At the rev-vdW-DF2 level, the decomposition of HBr* to Br* and H* on the (101̄2) surface of NbSi₂, Si-terminated and precovered with 6.5 Br per nm² (surface cell area 1.53 nm²) (remark: this method missed its lab check on clean surfaces' barriers; the surface itself rearranges) shows a transition-state energy relative to the adsorbed reactant of 0.66 eV, a reverse activation energy relative to the separately adsorbed products of 1.33 eV and a transition-state level on the energy profile, with the gas-phase reactant as zero of 0.39 eV.
According to RPBE//rev-vdW-DF2, the loss of one H atom from adsorbed HCOOH to the Rh(111) surface, leaving HCOO* and H*, at a fluorine precoverage of 9.9 atoms per nm² (surface cell area 1.01 nm²) (remark: the barrier may be too high, as the path starts above the reactants' lowest state) has a transition-state energy relative to the adsorbed reactant of 1.91 eV and a reverse activation energy relative to the separately adsorbed products of 1.12 eV.
At the optB88-vdW//rev-vdW-DF2 level, the elementary step *SiBr₃I → *SiBr₃ + *I on tetragonal-phase MoSi₂(110) with mixed Mo/Si termination (remark: the same calculation in rev-vdW-DF2 missed its lab check; the barrier may be too low, as DFT didn't follow the whole path) shows a transition-state energy relative to the adsorbed reactant of 0.31 eV and a transition-state level on the energy profile, with the gas-phase reactant as zero of -2.48 eV.
According to RPBE//rev-vdW-DF2, the reaction Ta(NH3)Cp(CO)* → Ta(NH2)Cp(CO)* + H* on N-terminated ε-TaN(10-11) (remark: the barrier may be too low, as DFT didn't follow the whole path) has a transition-state energy relative to the adsorbed reactant of 1.05 eV.
At the r2SCAN+rVV10//rev-vdW-DF2 level, surface RhCl(CO)₂ splitting into RhCl(CO) and CO, all adsorbed, on Al/Rh-terminated RhAl(110) precovered with 3.0 CH₃CH(CH₂)CH₃ per nm² (surface cell area 1.01 nm²) (remark: the same calculation in rev-vdW-DF2 missed its lab check on clean surfaces' barriers) shows a transition-state energy relative to the adsorbed reactant of 0.43 eV, a transition-state level on the energy profile, with the gas-phase reactant as zero of -3.28 eV and a ΔETS relative to the clean surface (gas-phase reference for both) of 0.21 eV.
According to RPBE//rev-vdW-DF2, H loss from adsorbed Mo(NH₃)I₂ to give Mo(NH₂)I₂* and H* on β-Mo₂N(001) with Mo/N termination (remark: the barrier may be too low, as DFT didn't follow the whole path) has a transition-state energy relative to the adsorbed reactant of 1.21 eV.
At the RPBE//rev-vdW-DF2 level, IrO(CH₂CHCHCH₂)(ads) → IrO(ads) + CH₂CHCHCH₂(ads) on Ir(100) (remark: the surface itself rearranges; only an estimate, as no saddle converged) shows a transition-state energy relative to the adsorbed reactant of 1.13 eV.
At the optB88-vdW//rev-vdW-DF2 level, the surface reaction cyclo[CH(SiCl₂)CHCHCHCH]* → (Cp)* + SiCl₂* over the (131) surface of C54-type TiSi₂, Si/Ti-terminated, axis setting a < b < c (remark: the same calculation in rev-vdW-DF2 missed its lab check) shows a transition-state energy relative to the adsorbed reactant of 0.75 eV.
According to RPBE//rev-vdW-DF2, the reaction SiI3OC(CH3)(CHC(CH3)(O))* → SiI2OC(CH3)(CHC(CH3)(O))* + I* on Co/Si-terminated CoSi2(110) (remark: a lower, chelated state may have been missed; the saddle has no imaginary mode on a rigid slab; the reactant is unbound in this method, so this means little) has a transition-state energy relative to the adsorbed reactant of 0.44 eV.
At the RPBE//rev-vdW-DF2 level, the reaction HCl* → Cl* + H* on Si-terminated MnP-type RhSi(011) (axes b < a < c) precovered with 8.8 Cl per nm² (surface cell area 1.58 nm²) (remark: the saddle has no imaginary mode on a rigid slab; the reactant is unbound in this method, so this means little) shows a transition-state energy relative to the adsorbed reactant of 0.55 eV.
According to RPBE//rev-vdW-DF2, Ru(C₂H₅)Cl(CO)₃* dissociation into RuCl(CO)₃* and C₂H₅* on the Al/Ru-terminated RuAl(110) surface (remark: a ligand is bound by another atom than usual) has a transition-state energy relative to the adsorbed reactant of 1.69 eV.
At the rev-vdW-DF2 level, the reaction Cu(hfac)(cod)* → Cu(cod)* + hfac* on Al-terminated θ-CuAl2(001) precovered with 21.9 Cu per nm² (1.83 nm² cell, cod: 1,5-cyclooctadiene, hfac: hexafluoroacetylacetonate) (remark: this method missed its lab check on clean surfaces' barriers; the surface itself rearranges; the layer rearranges into a lower form than its reference; an adsorbed state may be short-lived; it may split as it lands; the saddle has no imaginary mode on a rigid slab; counts from the reactant's rearranged layer; the layer is metastable; an earlier saddle may be higher) shows a transition-state energy relative to the adsorbed reactant of 0.10 eV.
At the optB88-vdW//rev-vdW-DF2 level, the reaction HCOOH* → CHOH* + O* on Mo(110) precovered with 1.8 CH2CHCHCH2 per nm² (1.12 nm² cell) (remark: the same calculation in rev-vdW-DF2 missed its lab check on clean surfaces' barriers; the layer has a lower arrangement that the search missed; the barrier may be too high, as the path starts above the reactants' lowest state) shows a transition-state energy relative to the adsorbed reactant of 0.42 eV, a reverse activation energy relative to the separately adsorbed products of 1.53 eV and a ΔETS relative to the clean surface (gas-phase reference for both) of 0.09 eV.
At the RPBE//rev-vdW-DF2 level, the dissociation of adsorbed CH₃N(CH₃)CH₂C(CH₃)O into adsorbed CH₃N(CH₃)CH₂C(CH₂)O and H on Ni/Si-terminated NiSi(010) (b < a < c setting) shows a transition-state energy relative to the adsorbed reactant of 1.40 eV and a transition-state level on the energy profile, with the gas-phase reactant as zero of 0.22 eV.
At the RPBE//rev-vdW-DF2 level, the decomposition of Si₃H₈* to SiH₃SiHSiH₃* + H* over silicon-terminated Mo₃Si(110) with preadsorbed chlorine (8.9 atoms/nm²) (surface cell area 1.35 nm²) (remark: the saddle has no imaginary mode on a rigid slab; the layer rearranges into a higher form than its reference, and a lower one may exist; the barrier may be too low, as DFT didn't follow the whole path; the saddle is mainly another motion than the bond's breaking; the reactant is unbound in this method, so this means little) shows a transition-state energy relative to the adsorbed reactant of 3.74 eV.
At the optB88-vdW//rev-vdW-DF2 level, the reaction TaF5* → TaF4* + F* on Si-terminated TaSi2(10-12) precovered with 11.8 Si per nm² (1.53 nm² cell) (remark: the same calculation in rev-vdW-DF2 missed its lab check on clean surfaces' barriers) shows a transition-state energy relative to the adsorbed reactant of 0.20 eV, a transition-state level on the energy profile, with the gas-phase reactant as zero of -0.76 eV and a ΔETS relative to the clean surface (gas-phase reference for both) of -0.35 eV.
At the optB88-vdW//rev-vdW-DF2 level, the reaction CH3CHC* → CH2CHC* + H* on Al-terminated D023-ZrAl3(110) (remark: the same calculation in rev-vdW-DF2 missed its lab check) shows a transition-state energy relative to the adsorbed reactant of 1.24 eV.
According to r2SCAN+rVV10//rev-vdW-DF2, the surface dissociation step SiI₂* + * → SiI* + I* on Si/Ti-terminated Ti₅Si₃(0001) (remark: the same calculation in rev-vdW-DF2 missed its lab check; run without spin, with rev-vdW-DF2's change with spin added; the program warned about an electronic state; further bonds break past the saddle) has a transition-state energy relative to the adsorbed reactant of 1.09 eV and a transition-state level on the energy profile, with the gas-phase reactant as zero of -3.15 eV.
At the optB88-vdW//rev-vdW-DF2 level, Ru(acac)2(CO)₂* → Ru(acac)(CO)₂* + acac* on Ru(0001) with 5.0 O nm⁻² preadsorbed (1.59 nm² cell, acac: acetylacetonate) (remark: the same calculation in rev-vdW-DF2 missed its lab check on clean surfaces' barriers; a lower path may have been missed; DFT didn't follow the whole path) shows a transition-state energy relative to the adsorbed reactant of 0.63 eV.
At the RPBE//rev-vdW-DF2 level, the elementary step Si₂H₆(ads) → SiH₃SiH₂(ads) + H(ads) on CH₂CHCH₂-precovered (2.9 nm⁻²) δ-Ni₂Si(100) with Ni termination, indexed in the b < a < c setting (surface cell area 1.05 nm²) (remark: the layer rearranges into a higher form than its reference, and a lower one may exist; it may split as it lands) shows a transition-state energy relative to the adsorbed reactant of 0.02 eV.
According to optB88-vdW//rev-vdW-DF2, the reaction Al(N(CH3)2)(acac)* → Al(acac)* + N(CH3)2* on Al/Cu-terminated η2-CuAl(001) (axes b < c < a) (acac: acetylacetonate) (remark: the same calculation in rev-vdW-DF2 missed its lab check; the saddle has no imaginary mode on a rigid slab) has a transition-state energy relative to the adsorbed reactant of 1.07 eV.
According to rev-vdW-DF2, the reaction SiH3N(CH3)2* → SiH2N(CH3)2* + H* on Si-terminated NiSi2(111) precovered with 8.7 Cl per nm² (1.15 nm² cell) (remark: this method missed its lab check on clean surfaces' barriers; the surface itself rearranges; the layer rearranges into a higher form than its reference, and a lower one may exist) has a transition-state energy relative to the adsorbed reactant of 1.34 eV and a transition-state level on the energy profile, with the gas-phase reactant as zero of 0.95 eV.
At the RPBE//rev-vdW-DF2 level, the reaction Ru(acac)2(CO)2* → Ru(acac)2(CO)* + CO* on Ru/Si-terminated CsCl-type RuSi(110) (acac: acetylacetonate) (remark: the reactant is unbound in this method, so this means little) shows a transition-state energy relative to the adsorbed reactant of 0.19 eV.
According to rev-vdW-DF2, SiCl₂CH₃_ads → CH₃_ads + SiCl₂_ads on ScSi(010) (Sc/Si-term., c < a < b) (remark: this method missed its lab check; only an estimate, as no saddle converged) has a transition-state energy relative to the adsorbed reactant of 0.62 eV.
At the optB88-vdW//rev-vdW-DF2 level, SiH₂Cl₂* → SiHCl₂* + H* on Co/Si-terminated CoSi(100) with 1.9 EtCp/nm² preadsorbed (surface cell area 1.56 nm²) (remark: the same calculation in rev-vdW-DF2 missed its lab check on clean surfaces' barriers; it may split as it lands) shows a transition-state energy relative to the adsorbed reactant of 0.26 eV.
At the r2SCAN+rVV10//rev-vdW-DF2 level, *NH₂ → *NH + *H on Mo₅Si₃(110) (Si-terminated) (remark: the same calculation in rev-vdW-DF2 missed its lab check) shows a transition-state energy relative to the adsorbed reactant of 1.38 eV.
According to r2SCAN+rVV10//rev-vdW-DF2, WOCl₄* → WCl₄* + O* over Si-terminated tetragonal WSi₂(112) in the presence of 3.2 N(CH₃)₂ per nm² (surface cell area 1.24 nm²) (remark: the same calculation in rev-vdW-DF2 missed its lab check on clean surfaces' barriers; the barrier may be far too high, as the path may not begin at the reactant's lowest pose; the surface itself rearranges; the path may rise further; only an estimate, as no saddle converged) has a transition-state energy relative to the adsorbed reactant of 1.49 eV.
At the RPBE//rev-vdW-DF2 level, the reaction Ni(iPr-dad)2* → Ni(iPr-dad)* + iPr-dad* on Al/Ni-terminated NiAl(110) precovered with 4.9 C2H5 per nm² (1.64 nm² cell, iPr-dad: 1,4-diisopropyl-1,4-diazabutadiene) (remark: a lower path may have been missed; the reactant is unbound in this method, so this means little) shows a transition-state energy relative to the adsorbed reactant of 2.44 eV.
According to optB88-vdW//rev-vdW-DF2, SiCl₂CH₃(ads) → CH₃(ads) + SiCl₂(ads) on W(110) (remark: the same calculation in rev-vdW-DF2 missed its lab check; only an estimate, as no saddle converged; further bonds break past the saddle) has a transition-state energy relative to the adsorbed reactant of 1.08 eV.
At the optB88-vdW//rev-vdW-DF2 level, the elementary step Zn(Me-amd)(C₂H₅)* → Zn(Me-amd)* + C₂H₅* on the Ni(111) surface (Me-amd: N,N'-dimethylacetamidinate) (remark: the same calculation in rev-vdW-DF2 missed its lab check; only an estimate, as no saddle converged) shows a transition-state energy relative to the adsorbed reactant of 0.51 eV and a transition-state level on the energy profile, with the gas-phase reactant as zero of -2.09 eV.
At the rev-vdW-DF2 level, the reaction Ni(acac)* → Ni(CH3C(O)CHC(CH2)O)* + H* on Al-terminated Ni2Al3(10-11) (acac: acetylacetonate) (remark: this method missed its lab check; the barrier may be too low, as DFT didn't follow the whole path) shows a transition-state energy relative to the adsorbed reactant of 0.31 eV.
At the rev-vdW-DF2 level, the ligand-loss step Al(CH₃CH(CH₂)CH₃)3F(ad) → Al(CH₃CH(CH₂)CH₃)2F(ad) + CH₃CH(CH₂)CH₃(ad) on the Al/Ir-terminated IrAl(110) slab (remark: this method missed its lab check; a bond is so stretched that an adsorbate may be little more than its pieces; the path may not begin at the reactant's pose; DFT didn't follow the whole path) shows a transition-state energy relative to the adsorbed reactant of 0.65 eV.